## bixbyite In2O3 (space group Ia-3), Si on In's site, on the 8a site with 6 O neighbours at a mean 2.18 Å
HSE06 results
minimum Si–O interatomic distance in charge state +1: 1.86 angstrom
off-centre displacement of the Si atom at charge +1: 0.00 angstrom

## α-quartz GeO2 (space group P3121, No. 152), Si substitutional on O (SiO)
r2SCAN results
remark: this charge state isn't settled
minimum Si–O interatomic distance in charge state +4: 1.62 angstrom
off-centre displacement of the Si atom at charge +4: 1.61 angstrom
minimum Si–O interatomic distance in charge state +3: 1.62 angstrom
off-centre displacement of the Si atom at charge +3: 1.55 angstrom
minimum Si–O interatomic distance in charge state +2: 1.59 angstrom
off-centre displacement of the Si atom at charge +2: 2.38 angstrom

## ordered Hf0.5Zr0.5O2 (space group P21, No. 4), Si substitutional on Hf (SiHf), ordered phase of the alloy
r2SCAN results
minimum Si–O interatomic distance in charge state 0: 1.76 angstrom
off-centre displacement of the Si atom at charge 0: 0.28 angstrom
minimum Si–O interatomic distance in charge state -1: 1.69 angstrom
off-centre displacement of the Si atom at charge -1: 0.57 angstrom
minimum Si–O interatomic distance in charge state -2: 1.76 angstrom
off-centre displacement of the Si atom at charge -2: 0.50 angstrom

## C-type Dy2O3, interstitial Si atom (Si_{i})
DD-RSH-CAM results
minimum Si–O interatomic distance in charge state +4: 1.61 angstrom
minimum Si–O interatomic distance in charge state +2: 1.68 angstrom
minimum Si–O interatomic distance in charge state 0: 1.69 angstrom